Calculated properties

clean (010) surface of orthorhombic NiSi (Pnma, b < a and b < c), reaction HfCl4 → HfCl3* + Cl* at a full inhibitor layer of (dimethylamino)trimethylsilane (bound by SiMe3(NMe2) → SiC5H14N* + ½ H2; 0.9 per nm²), 10 Pa gas pressure, 1.13 nm² cell
functional: transition-state theory on r²SCAN+rVV10
remark: not checked against measurements; the product can fall back, so it assumes a further step that takes 1 s; the slab has a lower form; with estimated vibrations
log10 of the net rate per site in s⁻¹, ignoring competing reactions (150 °C): -1.5
log10 of the net rate per site in s⁻¹, ignoring competing reactions (250 °C): -1.1
log10 of the net rate per site in s⁻¹, ignoring competing reactions (350 °C): -1.2

methylated amorphous SiO2 with 2.8 Si-CH3/nm² and 1.4 OH/nm² (model of SiOCH), reaction O-H* + MoOF4 → O-MoOF3* + HF, 10 Pa gas pressure, 1.45 nm² cell
functional: transition-state theory on rev-vdW-DF2//r²SCAN+rVV10
remark: this method missed its lab check on sticking probabilities; one patch of a glass that a learned potential made; the slab may have a lower form
log10 of the net rate per site in s⁻¹, ignoring competing reactions (150 °C): -1.3
log10 of the net rate per site in s⁻¹, ignoring competing reactions (250 °C): -1.2
log10 of the net rate per site in s⁻¹, ignoring competing reactions (350 °C): -1.1
log10 of the net rate per site in s⁻¹, ignoring competing reactions (450 °C): -1.0